1. baddeleyite (ZrO2), Re_Zr defect, overall spin moment 2 μB when the defect charge is -1, 1 μB when it is -2, metastable arrangement when it is -1: HISS (remark: one charge is never the lowest (negative U); the spin is unsure; a lower electronic state was found; such values missed their lab check) vertical photoionization energy (electron release from charge -2) 1.64 eV
2. low quartz (SiO2), H_i defect, total magnetic moment 0 μB for q = +1 and 1 μB for q = 0: DD-r²SCAN (remark: one charge is never the lowest (negative U); such values missed their lab check) vertical photoionization energy (electron release from charge 0) 9.30 eV, vertical emission energy if radiative (hole capture at charge 0) 1.29 eV
3. monoclinic HfO2 (P2_1/c), (N_O–H_i) defect complex, on O bonded to 3 Hf at 2.08 Å on average, magnetization 1 μB per cell at charge +3 and 0 μB per cell at charge +2, not the lowest-energy form at charge +3: HISS (remark: it has rearranged away from the named sites; one charge is never the lowest (negative U); the pair isn't bound at some charges; the host also self-traps holes; such values missed their lab check) vertical photoionization energy (hole release from charge +3) 2.58 eV
4. 4H-SiC (P63mc), Cl on C's site next to a vacancy of C, on the hexagonal site of C and the hexagonal site of C, net spin 1 μB at charge 0 and 0 μB at charge -1: HSE06 (remark: such energies were too low in their lab check) vertical photoionization energy (electron release from charge -1) 0.86 eV, vertical emission energy if radiative (hole capture at charge -1) 2.28 eV
5. InGaZnO4 (P2/m), Rh_Ga defect, no cation disorder, net spin moment per supercell 2 μB in charge state 0 and 1 μB in charge state -1: DD-r²SCAN (remark: such values missed their lab check) vertical photoionization energy (electron release from charge -1) 1.71 eV, vertical emission energy if radiative (hole capture at charge -1) 2.38 eV
6. monoclinic Ga2O3, Pt_Ga defect, on Ga bonded to 6 O at 2.00 Å on average, magnetization 1 μB per cell at charge 0 and 0 μB per cell at charge -1: HISS (remark: such values missed their lab check) vertical photoionization energy (electron release from charge -1) 2.27 eV
7. HfZrO4 (Pc), W_Hf defect, total magnetic moment 2 μB for q = 0 and 3 μB for q = -1: HISS (remark: such values missed their lab check) vertical photoionization energy (electron release from charge -1) 2.60 eV
8. hexagonal GaN, (Sc_Ga–Va_N) defect complex, total magnetic moment 1 μB for q = 0 and 2 μB for q = -1: DD-r²SCAN (remark: the spin is unsure; such values missed their lab check) vertical photoionization energy (electron release from charge -1) 1.04 eV, vertical emission energy if radiative (hole capture at charge -1) 2.65 eV
9. zinc-blende InP, Va_In defect, total magnetic moment 1 μB for q = -2 and 0 μB for q = -3: r2SCAN (remark: such energies were too low in their lab check) vertical photoionization energy (hole release from charge -2) 1.02 eV
10. diamond cubic Si, Au_i defect, total magnetic moment 0 μB for q = +1 and 1 μB for q = 0: HISS (remark: one charge is never the lowest (negative U); such values missed their lab check) vertical photoionization energy (electron release from charge 0) 0.33 eV, vertical emission energy if radiative (hole capture at charge 0) 1.09 eV
11. zinc-blende GaAs (F-43m), Ni_i defect, overall spin moment 1 μB when the defect charge is +1, 0 μB when it is 0, metastable arrangement when it is 0: HISS (remark: such values missed their lab check) vertical photoionization energy (electron release from charge 0) 0.98 eV, vertical emission energy if radiative (hole capture at charge 0) 0.73 eV, vertical photoionization energy (hole release from charge +1) 1.69 eV
12. β-Si3N4 (P6_3/m), As_N defect, on N bonded to 3 Si at 1.74 Å on average, magnetization 0 μB per cell at charge -2 and 1 μB per cell at charge -3: r2SCAN (remark: it has rearranged away from the named sites; one charge is never the lowest (negative U); such energies were too low in their lab check) vertical photoionization energy (electron release from charge -3) 1.51 eV, vertical emission energy if radiative (hole capture at charge -3) 3.48 eV
13. cubic In2O3, O_i defect, total magnetic moment 1 μB for q = -1 and 0 μB for q = -2: DD-r²SCAN (remark: one charge is never the lowest (negative U); such values missed their lab check) vertical photoionization energy (electron release from charge -2) 2.16 eV
14. zinc-blende SiGe (F-43m), (Va_Si–F_i) defect complex, alloy with ordered site occupancy, spin-only moment 2 μ_B at charge state -1, 1 μ_B at charge state -2: HISS (remark: the same atoms are lower as another defect; the spin is unsure; such values missed their lab check) vertical photoionization energy (electron release from charge -2) 0.23 eV, vertical emission energy if radiative (hole capture at charge -2) 1.12 eV
15. CuAu-I ordered InGaAs2, Va_In defect, total magnetic moment 2 μB for q = -1 and 1 μB for q = -2: HISS (remark: such values missed their lab check) vertical photoionization energy (electron release from charge -2) 0.49 eV, vertical emission energy if radiative (hole capture at charge -2) 0.46 eV
16. alpha-Al2O3 (R-3c), interstitial Ru, net spin 2 μB at charge 0 and 1 μB at charge -1: HSE06 (remark: the spin is unsure; a lower electronic state was found; one charge is never the lowest (negative U); such energies were too low in their lab check) vertical photoionization energy (electron release from charge -1) 3.83 eV, vertical emission energy if radiative (hole capture at charge -1) 4.28 eV
17. Ge-I, Pt_Ge defect, total magnetic moment 1 μB for q = -1 and 0 μB for q = -2: HSE06 (remark: the spin is unsure; such energies were too low in their lab check) vertical photoionization energy (electron release from charge -2) 0.22 eV, vertical emission energy if radiative (hole capture at charge -2) 0.57 eV